Computed values

According to r2SCAN+rVV10, a neutral P atom on Si's site in clean Si(001)-2×1, strained by +1.5% in its plane (2.44 nm² cell) (remark: the reference's carrier lies at the surface, so it depends on that one's depth) has a Hirshfeld charge of the P atom (in the sixth atomic layer) of 0.01 e and a Hirshfeld charge of the P atom (in the ninth atomic layer) of 0.01 e.
At the HSE06 at r2SCAN's lattice level, a defect pair of a Si vacancy and P at the Si position in zinc-blende silicon carbide (3C polytype, charge -1, Cs symmetry) shows a shortest P–C bond length at the defect of 1.704 Å.
At the RPBE at r2SCAN's lattice level, a defect pair of the Li interstitial and Mg at the Zn position in B4 zinc oxide (charge +1, Cs symmetry, local vibrational mode: the 3rd highest of 5, in a phonon gap) (remark: its lab check passed, but had no case like this) shows a ν_harm of 310 cm⁻¹.
According to PBEsol ΔSCF on r2SCAN+rVV10 geometries, an N atom (bonded to 2 C and Zr; one of 2 alike) of intact adsorbed Zr(NMe2)4 on fluorinated monoclinic HfO2(-111), with 18.3 F per nm² (coverage 0.76 per nm²) (remark: its lab check passed, but had no case like this; the surface is metastable, as it has a lower form; a bond of the surface opens) has a binding energy E_b of the nitrogen 1s level with respect to the vacuum level of the surface without adsorbates (calibrated to one measured line) of 404.51 eV.
At the r2SCAN meta-GGA level, an O atom (bonded to 1 In and 2 Ga; 3.71 Å from the defect) at an O vacancy holding one H (charge +1; as H on metal; the missing O was bonded to 1 In and 2 Ga; nearest metals Ga at 1.9 Å, In at 2.2 Å, Ga at 2.4 Å, Ga at 2.9 Å and Ga at 3.5 Å) in amorphous oxide of In and Ga in the atomic ratio 1:1 (remark: not checked against measurements; a learned potential made the glass; without the cell's charged background, about 0.2 eV higher per unit of positive charge; with the core hole its sign may differ) shows an initial-state contribution to the O 1s binding energy shift from the average over O atoms in the defect-free film of 0.26 eV and a defect-induced initial-state shift in the O 1s binding energy of the same atom of 0.02 eV.
At the PBEsol on r2SCAN+rVV10 geometries level, a slab model of the monoclinic Hf₀.₅Zr₀.₅O₂ (1̄11) surface (P21/c, free-standing, 6 cation layers) (Hf and Zr in alternate planes, bare, doped with 1 Ce for Hf per 44 Å² cell, dopants in the second cation layer) (remark: the same calculation in r2SCAN+rVV10 missed its lab check) shows a Ce segregation energy relative to the film centre, negative when favourable of -0.043 eV per Ce.
According to r2SCAN+rVV10, WOCl₄ adsorbed on the clean Rh(111) surface (coverage 1.01 per nm², intact) (remark: partly dissociated, with a bond stretched by over 18%; at best metastable, as a reacted form is lower in r2SCAN+rVV10) has a distortion energy of the surface on adsorption of 0.33 eV, a deformation energy of the adsorbate of 3.70 eV, an E_int between the deformed adsorbate and surface of -7.81 eV, a nonlocal correlation contribution to the adsorption energy (dispersion) of -0.90 eV, a ΔZPE of adsorption of 0.00 eV and a highest harmonic wavenumber of the adsorbate of 861 cm⁻¹.
At the r2SCAN meta-GGA level, substitutional Si on the P site at the In-core 30° Shockley partial in indium phosphide (InP) (F4̄3m, No. 216) (Burgers vector 1/6⟨112⟩, line along ⟨110⟩, glide plane (111), core structure: glide set, with its core atoms paired along the line, one defect per 16.7 Å of line) (remark: not checked against measurements; includes the potential of a charged line, which depends on the cell) shows a core-site defect level (+1/-1) above bulk E_v of 0.81 eV.